Calculated properties

[r²SCAN] Au8CuSn2 (Immm): unit cell dimension a = 4.263 Å, unit cell dimension b = 7.603 Å, length of lattice vector c = 12.87 Å
[r²SCAN] Zr₄Ru₇Si₆ (Im3̄m): unit cell dimension a = 8.026 Å
[PBEsol] IrRhNi₂Al₄ (P4/mmm), Fe_Ni, site fraction 1/8: unit cell dimension a = 2.938 Å, length of lattice vector c = 11.59 Å, ⟨dNN⟩ (dopant site, 8-fold coordination) = 2.481 Å, relative change in volume per atom = -0.221 %
[HSE06] Cs₂CaCl₂I₂ (I4/mmm): unit cell dimension a = 5.512 Å, length of lattice vector c = 19.36 Å, density = 3.560 g/cm3, mean nearest-neighbour distance = 3.160 Å, avg. NN distance (I) = 3.145 Å
[r²SCAN] Cd5Se3Te2 (I-4m2), Ag substituting for Cd (site 3 of 3), 1 in 15: unit cell dimension a = 4.426 Å, length of lattice vector c = 31.73 Å, ⟨dNN⟩ (dopant site, 4-fold coordination) = 2.706 Å, relative change in volume per atom = -0.702 %
[r2SCAN+D3(BJ)] ZrRuI₆ (P31m), Ti_Zr, site fraction 1/6: unit cell dimension a = 7.175 Å, length of lattice vector c = 6.481 Å, ⟨dNN⟩ (dopant site, 7-fold coordination) = 2.773 Å, relative change in volume per atom = -0.819 %
[r²SCAN] Sc₄P₃Te (P6₃/mmc): unit cell dimension a = 3.845 Å, length of lattice vector c = 25.32 Å
[r²SCAN] RuIrO₄ (Cmmm): unit cell dimension a = 6.333 Å, unit cell dimension b = 6.341 Å, length of lattice vector c = 3.137 Å
[r²SCAN] Ti₂PdCu₂ (P4/nmm): unit cell dimension a = 3.187 Å, length of lattice vector c = 13.97 Å
[r²SCAN] YSc₄In₂N₇ (C2/m), Hf_Sc (site 2 of 2), site fraction 1/8: unit cell dimension a = 10.69 Å, unit cell dimension b = 3.264 Å, length of lattice vector c = 9.860 Å, ⟨dNN⟩ (dopant site, 6-fold coordination) = 2.240 Å, relative change in volume per atom = 0.070 %
[PBEsol] SrSi₂ (strontium disilicide) (R3̄m), Eu_Sr, site fraction 1/8: unit cell dimension a = 3.930 Å, length of lattice vector c = 31.23 Å, ⟨dNN⟩ (dopant site, 7-fold coordination) = 3.131 Å, relative change in volume per atom = -1.101 %
[r²SCAN] CuAlSe2 (R3m), Cd substituting for Al, 1 in 7: unit cell dimension a = 3.974 Å, length of lattice vector c = 19.45 Å, ⟨dNN⟩ (dopant site, 4-fold coordination) = 2.673 Å, relative change in volume per atom = 1.573 %
[r2SCAN+D3(BJ)] NbV3Te8 (R-3m): unit cell dimension a = 7.328 Å, length of lattice vector c = 20.70 Å, density = 6.553 g/cm3, mean nearest-neighbour distance = 2.727 Å, mean spacing of neighbouring layers = 6.901 Å
[r²SCAN] YSc₂In₃Se₆ (C2/m), Tl_In (site 1 of 2), site fraction 1/9: unit cell dimension a = 6.934 Å, unit cell dimension b = 11.99 Å, length of lattice vector c = 8.015 Å, ⟨dNN⟩ (dopant site, 6-fold coordination) = 3.269 Å, relative change in volume per atom = 0.295 %
[r²SCAN] Al₄As₃Sb (Amm2), P_Sb, site fraction 1/4: unit cell dimension a = 4.075 Å, unit cell dimension b = 16.28 Å, length of lattice vector c = 11.51 Å, ⟨dNN⟩ (dopant site, 4-fold coordination) = 2.401 Å, relative change in volume per atom = -2.279 %
[r²SCAN] V₂Ir₃Zn (P4/mmm), Cu_Zn, site fraction 1/4: unit cell dimension a = 2.791 Å, length of lattice vector c = 10.49 Å, ⟨dNN⟩ (dopant site, 12-fold coordination) = 2.706 Å, relative change in volume per atom = -0.299 %
[r2SCAN+D3(BJ)] 1T-niobium disulfide, As_S, site fraction 1/18: unit cell dimension a = 3.376 Å, length of lattice vector c = 5.866 Å, ⟨dNN⟩ (dopant site, 3-fold coordination) = 2.583 Å, relative change in volume per atom = 0.167 %
[r²SCAN] Y5SbBi4 (Immm): unit cell dimension a = 4.455 Å, unit cell dimension b = 6.300 Å, length of lattice vector c = 22.27 Å
[r²SCAN] Y₅Sn₃ (P6₃/mcm), As_Sn, site fraction 1/12: unit cell dimension a = 8.922 Å, length of lattice vector c = 6.560 Å, ⟨dNN⟩ (dopant site, 11-fold coordination) = 3.325 Å, relative change in volume per atom = -1.323 %
[r²SCAN] Ni₃In₂Se₂ shandite, N_Se, site fraction 1/8: unit cell dimension a = 5.401 Å, length of lattice vector c = 13.87 Å, ⟨dNN⟩ (dopant site, 3-fold coordination) = 1.847 Å, relative change in volume per atom = -2.700 %
[r²SCAN] Sc4InAl3N8 (R3m): unit cell dimension a = 3.080 Å, length of lattice vector c = 60.55 Å
[r²SCAN] MgZn3O4 (Pmc21), S substituting for O (site 3 of 4), 1 in 16: unit cell dimension a = 3.282 Å, unit cell dimension b = 11.36 Å, length of lattice vector c = 5.246 Å, ⟨dNN⟩ (dopant site, 4-fold coordination) = 2.257 Å, relative change in volume per atom = 3.495 %
[r²SCAN] MnFe₅PdNi₃ (P4mm), Al_Ni (site 2 of 3), 16.7% Al doping: unit cell dimension a = 2.595 Å, length of lattice vector c = 18.20 Å, ⟨dNN⟩ (dopant site, 12-fold coordination) = 2.598 Å, relative change in volume per atom = 1.054 %
[r²SCAN] MgSc₂In (Pmmm): unit cell dimension a = 3.286 Å, unit cell dimension b = 4.282 Å, length of lattice vector c = 6.440 Å, density = 4.198 g/cm3, mean nearest-neighbour distance = 3.134 Å, minimum interatomic distance = 3.126 Å
[r²SCAN] Sc₄InBiO (P2₁/m), Ta_Sc (site 1 of 3), site fraction 1/16: unit cell dimension a = 6.110 Å, unit cell dimension b = 6.098 Å, length of lattice vector c = 8.235 Å, mean separation between the doped site and its nearest neighbour (NN) = 2.486 Å, relative change in volume per atom = -1.349 %
[r²SCAN] Sc₂ZrNi₄Si₄ (Immm): unit cell dimension a = 3.824 Å, unit cell dimension b = 6.410 Å, length of lattice vector c = 12.60 Å
[r²SCAN] Y₂V₂O₇ (Fd3̄m), Mg_V, site fraction 1/8: unit cell dimension a = 10.01 Å, ⟨dNN⟩ (dopant site, 6-fold coordination) = 2.045 Å, relative change in volume per atom = 0.246 %
[r²SCAN] Nb₇V (I4/mmm): unit cell dimension a = 4.625 Å, length of lattice vector c = 13.06 Å
[HSE06] Mg2Zn3S3Te2 (R3m): unit cell dimension a = 4.126 Å, length of lattice vector c = 50.14 Å, density = 4.016 g/cm3, mean nearest-neighbour distance = 2.446 Å, minimum interatomic distance = 2.344 Å
[r²SCAN] Al₈C₃N₄ (R3̄m), Se_C (4-fold site), site fraction 1/12: unit cell dimension a = 3.244 Å, length of lattice vector c = 55.39 Å, ⟨dNN⟩ (dopant site, 4-fold coordination) = 2.265 Å, relative change in volume per atom = 1.985 %
[HSE06] Sr2SnO4 (Cmce), Re substitutional on Sn, 1 out of 4: unit cell dimension a = 5.681 Å, unit cell dimension b = 12.48 Å, length of lattice vector c = 5.785 Å, ⟨dNN⟩ (dopant site, 6-fold coordination) = 2.020 Å, relative change in volume per atom = -1.049 %
[r²SCAN] PdNi₇Ge₄ (Pm), Cu_Ni (site 2 of 7), site fraction 1/14: unit cell dimension a = 5.172 Å, unit cell dimension b = 3.825 Å, length of lattice vector c = 7.353 Å, ⟨dNN⟩ (dopant site, 13-fold coordination) = 2.612 Å, relative change in volume per atom = 0.755 %